Simulation summary

Task: estimate the GGA-PBEsol result for PbSnK2F6 in Pm, #6.
Answer: highest Γ-point phonon frequency of the simulation cell 481.6 cm^-1

Q: What does r²SCAN give for RbPbSbBr6 in P312?
A: The highest Γ-point phonon frequency of the simulation cell is 156.8 cm^-1.

Q: What does r²SCAN give for RaO2 in C2/m, #12?
A: The highest Γ-point phonon frequency of the simulation cell is 890.2 cm^-1.

Task: estimate the HSE result for SnHf2O6 in P-31m, #162.
Answer: highest Γ-point phonon frequency of the simulation cell 727.5 cm^-1